Computed values

| formula | space group | system | theory | remark | result |
|---|---|---|---|---|---|
| clean monoclinic ZrO2(001) | - | ordered monolayer of the carboxylic acid C11H5F17O2 (R-COOH → RCOO* + H*, R = 1H,1H,2H,2H-perfluorodecyl, H* on a surface anion) | r2SCAN+rVV10 on rev-vdW-DF2 geometries | this kind of calculation missed its lab check; at one density or more, includes a rearrangement of the surface | packing density with the lowest energy per molecule (out of 1.86, 2.48 and 3.73) 1.86 molecules/nm² |
| ScAl | Pm-3m | Cu diffusing by the vacancy mechanism, on the Sc sublattice, in a pair with one Sc vacancy | r²SCAN | not checked against measurements; the whole cell distorts, so it may depend on the cell's size; an upper bound; activation energies built on it missed their lab check | migration barrier (in all three dimensions) 1.76 eV; top of the highest hop in which the guest moves (above the lowest guest-vacancy pair) 1.16 eV |
| tetragonal STO | I4/mcm | Ni_Ti, charge -1, spin 1/2, about C1 symmetry, nucleus: Ni with 6 O at 1.90 to 2.06 Å, part of the defect and with the most spin | HSE06 | transition-metal guests' couplings missed their lab check; much of the isotropic part may be the PAW potential's error; some of the distortion may be the host's own; the orbital term is left out, and may be large | principal ⁶¹Ni hyperfine value (smallest in size) -93.8 MHz; principal ⁶¹Ni hyperfine value (middle in size) 117 MHz; principal ⁶¹Ni hyperfine value (largest in size) 128 MHz; core-polarization part of the isotropic ⁶¹Ni hyperfine coupling 94.4 MHz |
| H loss from adsorbed SiH3Cl to give SiH2Cl* and H* on the Ni/Si termination of NiSi(111) after preadsorption of 1.7 CH2CHCH2/nm² | - | slab area 1.16 × 10⁻¹⁴ cm² per cell | RPBE//rev-vdW-DF2 | the barrier may be too low, as DFT didn't follow the whole path | reverse activation barrier from the separately adsorbed products 1.25 eV; energy of the transition state relative to the gas-phase reactant 0.26 eV |
| β-gallium(III) oxide | C2/m | Be_Ga–Sn_Ga, charge 0, on the Ga site with 4 O at 1.84 to 1.87 Å and the Ga site with 6 O at 1.94 to 2.08 Å, atom: Sn with 6 O at 2.02 to 2.12 Å, part of the defect | PBEsol ΔSCF on r2SCAN geometries | such values missed their lab check, which had only other elements | core-level Sn 3d binding-energy shift (relative to Sn on Ga's site at charge +1) -0.41 eV |
| amorphous Ga-Zn oxide (Ga:Zn = 5:1) | - | O atom (neighbours Ga at 1.86 Å (which has 4 O), Ga at 1.90 Å (5 O), Ga at 1.99 Å (5 O)), defect-free, quenched sample 5 | HSE06 ΔSCF on r2SCAN geometries | not checked against measurements; a learned potential made the glass | core-level O 1s binding-energy shift (relative to its element's mean in the defect-free film) 0.26 eV |
| uncovered (110) face of molybdenum | - | band of the skeletal bend at CH bonded to two C and three Mo (the 5th highest in wavenumber of 5 such; one mode per cell) at the reacting site after the step Pt(MeCp)Me3 → Pt(MeCp)Me2* + Me*, computational cell 1.1 nm² in area | r2SCAN+rVV10 | such values missed their lab check in r2SCAN+rVV10; other bonds also changed, which the equation doesn't show; the product may have lower forms | harmonic wavenumber 311 cm-1; harmonic wavenumber with D in place of H 285 cm-1 |
| gas-phase reaction Ta(CH3)3Cl2 + HI → Ta(CH3)3ClI + HCl | - | - | ωB97X-D3(BJ) | - | reaction entropy at 298 K and 1 bar 5.3 J/(mol K); zero-point contribution to the reaction enthalpy 2.1 kJ/mol |
| oxidative attack of H2O2 on the Ge–S bond of the GeH2(OH)–SGeH3 cluster model of GeS2 in water | - | extra explicit H2O: 3, etchant: 1 mol/L, reaction type: multistep oxidation | ωB97M-V/SMD//B3LYP-D4 | this method missed its lab check; B3LYP-D4 and ωB97M-V disagree, so the saddle may be misplaced; probably too high, as this functional overestimates saddles with a long O-O bond | zero-point part of the Gibbs energy barrier at 25 °C -1.9 kJ/mol; thermal enthalpy part of the Gibbs energy barrier at 25 °C 0.1 kJ/mol |
| amorphous In-Zn-O with In:Zn = 5:1 | - | Zn atom (bonded to 5 O; 3.59 Å from the defect) at interstitial H (charge -1; as H on metal; nearest metals In at 1.9 Å, In at 2.0 Å, In at 2.9 Å, Zn at 3.1 Å and Zn at 3.4 Å) | r²SCAN | such values missed their lab check; a learned potential made the glass; usually not the lowest form at this charge | quadrupole coupling C_Q of ⁶⁷Zn 11.7 MHz; field-gradient asymmetry η 0.63 |
| Σ7 (321)[-111] symmetric tilt grain boundary in rock-salt HfN | - | - | LAK + Landauer transport | the same calculation in r2SCAN missed its lab check on pure metals' clean boundaries | specific resistance 1.66 fΩ m²; mean electron reflection probability 65.6 %; Landauer conductance per area 0.3946 ×10¹⁵ S/m² |
| O interstitial near SiO2/Si(001) with 1.5% biaxial tension | - | 8.3 Å into the Si from interface 1, bonded to 2 Si at charge 0, Fermi level at the VBM of Si, against O2 molecules | HISS | one site in one model; not checked against measurements | formation energy (charge 0) -3.12 eV |